ZrO2(100) surface (space group P42/nmc, tetragonal), 10.9 Å film by PBEsol (remark: doubtful: the cells may differ in a second way, such as a distortion that only some of them made, so their differences needn't come from the stated change) → VBM depth below vacuum 5.99 eV
WMoSTe3 (space group P3m1) by HSEsol → computed largest gap near EF 0.650 eV, computed electronic gap between occupied and empty levels 0.650 eV
Mg8ZnCdO10 (space group R-3m, rhombohedral) by HSE06 (remark: doubtful: it includes the strain energy of another functional's geometry) → enthalpy of mixing ΔH_mix from the R-3m end members Mg4ZnO5 and Mg4CdO5 2.171 meV atom⁻¹
MoW2Se3Te3 (space group Cm, monoclinic) by HSE06 → computed Eg 1.27 eV
AuCu3-type LuGa3(111) surface, 7.2 Å film by PBEsol → E_vac − EF 4.16 eV
WMoS2Se2 (space group R3m, rhombohedral), Br atom occupying a S lattice site (next to 3 W), 1 in 8 by r²SCAN+D3(BJ) → unit-cell edge length a 3.243 angstrom, c-axis lattice parameter 38.24 angstrom, average of the 3 shortest interatomic distances from the doping site 2.635 angstrom, lattice volume change on a per-atom basis 0.944 %
LaRu2Cd2B (space group P4/mmm, tetragonal), Ir atom occupying a Ru lattice site, 1 in 8 by r2SCAN → average DOS within approximately ±0.4 eV of the Fermi level 0.579 states/eV per atom
corundum-type In2O3(0001) surface (space group R-3c, rhombohedral), 4.9 Å film by PBE → VBM depth below vacuum 5.62 eV; vs experiment: In2O3 (Ia-3): ionisation energy 8.15 eV
Fe2CoNi (space group Pmmm, orthorhombic), Ru atom occupying a Co lattice site, 25% Ru by PBE → average DOS within approximately ±0.4 eV of the Fermi level 1.236 states/eV per atom, spin polarization near the Fermi level -0.65 %, total spin magnetic moment of the cell 22.8 Bohr magnetons, highest spin moment of any atom 2.200 Bohr magnetons
Ni (space group Fm-3m), (111) surface, 16.0 Å film by PBEsol (remark: doubtful) → net magnetic moment μ 0.62 μB/atom
InAu3O2 (space group R-3m, rhombohedral) by PBEsol → average DOS within approximately ±0.2 eV of the Fermi level 0.040 states/eV per atom
wurtzite BeO(10-10) surface, 7.0 Å film by HSE06@PBE → VBM depth below vacuum 8.40 eV